Calculated properties

compound & symmetry & system & theory & remark & result \\
\hline
Zn$_3$SeS$_2$ & Cc & - & r²SCAN & - & hole polaron mass 0.86 m_e \\
Bi$_7$Ta$_3$O$_{18}$ & P1 & Ta$_{i}$ center, growth conditions giving the lowest defect formation energy & r²SCAN with HSE06 band edges & - & formation energy with Fermi level in mid gap 1.68 eV \\
AgNiSbS$_3$ & P2$_1$2$_1$2$_1$ & Te$_{Sb}$ center & r²SCAN with HSE06 band edges & - & transition level below conduction band (0/-1) 0.61 eV \\
Pbca ZnAs(010) on R-3m Ba3V2O8(01-12) & - & - & r²SCAN+rVV10 with HSE06 band edges & - & valence offset (film less substrate) 2.78 eV; conduction offset (film less substrate) -1.65 eV \\
MnFe$_6$Ga & P-6m2 & - & r²SCAN+SOC & - & orbital moments (spins along c, Mn) 0.010 μB; orbital moments (spins along a, Mn) 0.009 μB \\
MoPt$_2$ & I4/mmm & - & r²SCAN & - & field gradient Vzz (Mo) -0.08 ×10²¹ V/m²; quadrupole coupling size (Mo) 0.045 MHz; highest NQR line (Mo) 0.013 MHz; field gradient Vzz (Pt) 3.75 ×10²¹ V/m²; field gradient's asymmetry (Pt) 0.00 \\
NbAs (001) [I4$_1$md] deposited on PbTe (100) [Fm-3m] & - & - & r²SCAN+rVV10 & this method failed a lab check: work of separation & work of separation 0.46 J/m² \\
Cs5BiMo4O16 & C2/c & Sn on Bi's site, in the growth that favours it most & r²SCAN with HSE06 band edges & - & formation energy with Fermi level in mid gap -0.11 eV \\
Zr6Rh5Ir & Immm & - & r²SCAN & - & field gradient Vzz (Ir) 2.03 ×10²¹ V/m²; field gradient's asymmetry (Ir) 0.32; quadrupole coupling size (Ir) 40.0 MHz; highest NQR line (Ir) 20.4 MHz \\
Ni6CuSb & P-6m2 & - & r²SCAN+SOC & - & magnetic anisotropy constant 0.28 MJ/m³; magnetic anisotropy energy 0.027 meV per magnetic atom \\
Ni4IrPd3 & I4/mmm & 193Ir Mössbauer spectrum & r²SCAN & - & quadrupole splitting (Ir) 0.77 mm/s; field gradient Vzz (Ir) 5.01 ×10²¹ V/m²; field gradient's asymmetry (Ir) 0.00 \\
chalcopyrite CuAlTe$_2$ & - & vanadium substituting for Cu, growth conditions giving the lowest defect formation energy & r²SCAN+rVV10 with HSE06 band edges & - & formation energy with Fermi level at valence band top (charge -2) 6.83 eV \\
quaternary Heusler FeCoRuSi & - & - & r²SCAN & - & universal anisotropy index 0.86 \\
PbS (100) [Fm-3m] covered by CrO$_2$ (110) [P4$_2$/mnm] & - & - & r²SCAN+rVV10 with HSE06 band edges & this method failed a lab check: a barrier's change between two metals on one substrate & electron barrier 0.42 eV \\
HfZrO4 & P21 & Zr vacancy, in the growth that favours it most & r²SCAN with HSE06 band edges & - & formation energy with Fermi level at valence band top (charge +1) 5.74 eV; formation energy with Fermi level at valence band top (charge 0) 6.79 eV; formation energy with Fermi level at valence band top (charge -1) 8.15 eV; formation energy with Fermi level at valence band top (charge -2) 9.87 eV; formation energy with Fermi level at valence band top (charge -3) 11.60 eV; formation energy with Fermi level at valence band top (charge -4) 13.45 eV \\
K$_2$MnCr$_2$S$_6$ & C2/m & - & r²SCAN+SOC & - & orbital moments (spins along b, Cr) -0.016 μB; orbital moments (spins along a, Cr) -0.016 μB \\
In0.4375Al0.5625As0.0625P0.9375/In0.0625Al0.875Ga0.0625As on GaAs(001) & - & - & HSE06+SOC & - & electron barrier from the first layer into the second 0.004 eV \\
La$_3$Y$_2$Co$_2$ & C2/m & - & r²SCAN+SOC & - & magnetic anisotropy constant 0.11 MJ/m³; magnetic anisotropy energy 0.067 meV per magnetic atom \\
VFePd14 & P4/mmm & - & r²SCAN & - & states at the Fermi level per eV per atom of its element (V 3d) 1.62; states at the Fermi level per eV per atom of its element (Fe 3d) 0.35; states at the Fermi level per eV per atom of its element (Pd 4d) 0.80 \\
Ba2Pd4AuIn3 & P-4m2 & 197Au Mössbauer spectrum & r²SCAN & - & quadrupole splitting (Au) 0.96 mm/s; field gradient Vzz (Au) 9.10 ×10²¹ V/m²; field gradient's asymmetry (Au) 0.00 \\
FeCoGaAl & Pmmm & - & r²SCAN & - & spin wave stiffness 1750 meV Å²; exchange stiffness 12 pJ/m \\
tetragonal scheelite BiVO$_4$ & I4$_1$/a & interstitial vanadium & DD-RSH-CAM & - & transition level above valence band (+5/+4) 0.97 eV; transition level above valence band (+3/+2) 1.83 eV; transition level below conduction band (+3/+2) 2.08 eV \\
Cu$_3$PS$_4$ & Pmn2$_1$ & at the r²SCAN equilibrium geometry & G₀W₀@HSE06 & - & calculated least direct gap 2.63 eV \\
IrZn8Ga2 & C2/m & - & r²SCAN & - & field gradient Vzz (Ir) 11.5 ×10²¹ V/m²; field gradient's asymmetry (Ir) 0.39; quadrupole coupling size (Ir) 227 MHz; highest NQR line (Ir) 116 MHz \\
Mn2NiPt9 & P4/mmm & - & r²SCAN+SOC & - & orbital moments (spins along c, Mn) 0.024 μB; orbital moments (spins along c, Ni) 0.044 μB; orbital moments (spins along a, Mn) 0.026 μB; orbital moments (spins along a, Ni) 0.046 μB \\
CoPt$_{12}$In$_3$ & P4/mmm & - & r²SCAN+SOC & - & magnetic anisotropy energy 0.59 meV per magnetic atom \\
Sr$_3$BiN (110) [Pm-3m]/Sb$_2$S$_3$ (101) [Pnma] interface & - & - & r²SCAN+rVV10 with HSE06 band edges & this method missed its lab check & valence offset (film less substrate) 1.84 eV; conduction offset (film less substrate) 0.63 eV \\
Ba$_3$Ca$_2$Si$_2$N$_6$ & C2/c & Cr$_{Ca}$ center & r²SCAN with HSE06 band edges & further charges may be stable & transition level above valence band (+3/+2) 0.42 eV \\
CaV2Ir2 & I4/mmm & - & r²SCAN & - & field gradient Vzz (Ir) -25.6 ×10²¹ V/m²; field gradient's asymmetry (Ir) 0.00; quadrupole coupling size (Ir) 504 MHz; highest NQR line (Ir) 252 MHz \\
wolframite-type FeVO$_4$ & - & - & r²SCAN+SOC & - & orbital moments (spins along [104], Fe) 0.016 μB; orbital moments (spins along b, Fe) 0.016 μB \\
ScMn$_3$B$_2$ & P6/mmm & - & r²SCAN+SOC & - & magnetic anisotropy constant -0.96 MJ/m³; magnetic anisotropy energy -0.14 meV per magnetic atom \\
HgGeS & P3m1 & - & r²SCAN+rVV10 & - & field gradient Vzz (Hg) 2.05 ×10²¹ V/m²; field gradient's asymmetry (Hg) 0.00; quadrupole coupling size (Hg) 19.2 MHz; highest NQR line (Hg) 9.60 MHz \\